Computed values

According to DFT-r2SCAN, decohesion at a (111) layer of interstitial hydrogen atoms in cubic C [Fd3̄m] (hydrogen sheet concentration 9.12/nm², equivalent to 1 in every 2 primitive planar cells, neutral supercell, split at an interlayer distance of 1.54 Å) (remark: the guests' form in the crystal is probably only metastable) has an unrelaxed E_sep (opening δ = 0.25 Å) of 0.610 J m-2, an unrelaxed E_sep (opening δ = 0.4 Å) of 1.213 J m-2, an unrelaxed E_sep (opening δ = 0.45 Å) of 1.418 J m-2, an unrelaxed E_sep (opening δ = 0.65 Å) of 2.212 J m-2, an unrelaxed E_sep (opening δ = 0.9 Å) of 3.035 J m-2 and an unrelaxed E_sep (opening δ = 1.4 Å) of 3.725 J m-2.
At the DFT-r2SCAN level, cleavage fracture on a (100) plane decorated with C_N substitutional defects in cubic TiN [Fm3̄m] (areal density of C 2.79 per nm² (1 every 4 planar primitive cells), neutral cell, cut across a 2.12 Å interlayer gap, mixed Ti/N termination on each face) shows an unrelaxed E_sep (opening δ = 2.2 Å) of 3.472 J m-2 and an ideal work of separation (rigid, fully separated) of 3.759 J m-2.
According to DFT-r2SCAN, cleavage fracture on (111) planes in cubic InSb [F4̄3m] (cleavage between adjacent In and Sb planes spaced 2.84 Å apart) (remark: may depend on the slab's thickness) has an ideal work of separation (rigid, fully separated) of 1.626 J m-2.
According to DFT-r2SCAN, decohesion at a (101̄0) layer of interstitial hydrogen atoms in hexagonal Si₃N₄ [P6₃/m] (beta-Si₃N₄ lattice, H sheet density of 9.06 per nm², i.e. 2 per 2D primitive cell, cell with no net charge, parted where the atomic layers are 1.24 Å apart, both halves ending in Si) (remark: the guest affects this cut only indirectly) has an unrelaxed E_sep (opening δ = 0.25 Å) of 0.760 J m-2, an unrelaxed E_sep (opening δ = 0.45 Å) of 1.844 J m-2, an unrelaxed E_sep (opening δ = 0.65 Å) of 2.950 J m-2, an unrelaxed E_sep (opening δ = 0.9 Å) of 4.178 J m-2, an unrelaxed E_sep (opening δ = 1.4 Å) of 5.910 J m-2 and an unrelaxed E_sep (opening δ = 2.2 Å) of 6.659 J m-2.